First-principles data

When InSe in Pnnm (at 600 K) is calculated with r2SCAN+rVV10, the frequency below which heat is carried (50%) is 32 cm-1 and the frequency below which heat is carried (90%) is 77 cm-1.
We ran r2SCAN on CuZnP2O7 in P-1 and found that its rms displacement at 298 K (Cu, a) is 0.069 Å, its rms displacement at 298 K (Cu, b) is 0.075 Å, its rms displacement at 298 K (Cu, c) is 0.109 Å, its rms displacement at 298 K (Zn, a) is 0.088 Å, its rms displacement at 298 K (Zn, b) is 0.082 Å and its rms displacement at 298 K (Zn, c) is 0.100 Å.
When copper indium diselenide in I-42m (T = 300 K) is calculated with r2SCAN+rVV10, the median speed (heat carriers along the worst direction) is 1.0 km/s and the median lifetime (heat carriers along the worst direction) is 30 ps.
We ran r2SCAN on BaCu2O3 in Cmmm and found that its mean phonon frequency (Ba) is 105 cm-1, its mean phonon frequency (Cu) is 216 cm-1 and its mean phonon frequency (O) is 364 cm-1.
We ran r2SCAN on Sr3In(BO3)3 in R-3 (T = 600 K) and found that its median free path (heat carriers) is 7.2 nm, its median speed (heat carriers) is 2.9 km/s and its median lifetime (heat carriers) is 2.1 ps.
When BaCdGe in P6_3/mmc is calculated with HSE06 + spin-orbit coupling, the undoped conductivity over relaxation time (300 K) is 10 ×10¹⁸ per Ω m s, the undoped conductivity over relaxation time (600 K) is 14 ×10¹⁸ per Ω m s and the undoped conductivity over relaxation time (900 K) is 18 ×10¹⁸ per Ω m s.
We ran r2SCAN+rVV10 on K3CuS2 in R-3c and found that its isochoric specific heat at 298 K is 0.578 J/(g K).
We ran HSE06 + spin-orbit coupling on valence-band holes in ScGa(BO3)2 in R-3 and found that its Seebeck coefficient at 600 K (doping 1e+18 per cm³) is 836 μV/K, its Seebeck coefficient at 600 K (doping 1e+19 per cm³) is 637 μV/K, its Seebeck coefficient at 600 K (doping 1e+20 per cm³) is 440 μV/K and its Seebeck coefficient at 600 K (doping 1e+21 per cm³) is 246 μV/K.
When conduction electrons in ordered BeTe0.6Se0.4 in I-4m2 is calculated with r2SCAN + spin-orbit coupling, the highest power factor over relaxation time (300 K) is 6.6 ×10¹⁰ W/(m K² s), the highest power factor over relaxation time (600 K) is 20 ×10¹⁰ W/(m K² s) and the highest power factor over relaxation time (900 K) is 38 ×10¹⁰ W/(m K² s).
When the 2p core orbital of silicon in hexagonal dinickel silicide (reference: silicon, in space group 227) is calculated with r2SCAN, the binding energy from the Fermi level is 99.56 eV, the binding energy shift is 0.77 eV, the initial state part of the shift is 1.00 eV and the screening part of the shift is -0.23 eV.
When ordered AgSn0.5Si0.5Te2 in Fmm2 is calculated with r2SCAN+rVV10 and r2SCAN (remark: signs depend on the cell's orientation), the piezoelectric stress coefficient (e15) is 0.26 C/m², the piezoelectric stress coefficient (e24) is 0.27 C/m², the piezoelectric stress coefficient (e31) is 0.05 C/m², the piezoelectric stress coefficient (e32) is 0.18 C/m² and the piezoelectric stress coefficient (e33) is 0.04 C/m².
When ordered Mg0.5Zn0.5O in Pna2_1 is calculated with r2SCAN, the band gap's slope at 300 K is -0.61 meV/K, the band gap's zero point shift is -400 meV, the band gap's shift at 300 K is -499 meV, the band gap's change from 0 to 300 K is -99 meV and the mean electronic permittivity is 3.40.